First-principles data

cubic Na2LiCoH6 [Fm-3m], (110) surface, thickness t = 7.4 Å
functional: hybrid DFT (HSE06)
surface energy γ: 0.6 J m-2